Simulation summary

Formula, Space group, System, Theory, Result
Cs2CaCl4, I4/mmm, -, PBEsol+D3, theoretical direct band gap 5.377 eV
HgAsP, #160, -, vdW-DF3-opt2, theoretical direct band gap 1.226 eV
Rb2HgF5, #123, -, AM05, theoretical E_gap 0.00 eV
FrOsF6, #166, -, HSE06, V/N 20.7 A^3/atom
MgZr2Cu, P4mm, -, r2SCAN, in-plane ρλ product 17.17 10⁻¹⁶ Ω m²; c-axis resistivity–mean free path product 19.47 10⁻¹⁶ Ω m²
PtSSe, #12, +1.2% (100) biaxial strain, r²SCAN+D3(BJ), theoretical E_gap 0.76 eV
RbIrSe2, #166, -, HSE06, min. optical phonon freq. at Γ (imag. as negative) 69.27 cm^-1
CdZn6Se7, #160, -, Stillinger-Weber (force field), GH 28.44 GPa; Young's modulus (Voigt–Reuss–Hill average) 74.09 GPa; elastic constant C11 108.4 GPa; elastic constant C12 45.29 GPa; elastic constant C13 39.36 GPa; elastic constant C33 99.21 GPa